First-principles data

According to SevenNet-0 (machine-learned potential), Ir_Co (next to 8 Si) in MoCo3Si5 (I-4m2) (1 in 12) has a substitution energy of 0.39 eV.
At the DFT (r2SCAN) level, Te substituting for Ca in Ca2SnO4 (Pbam) (1 in 8) shows a substitution energy of 6.90 eV.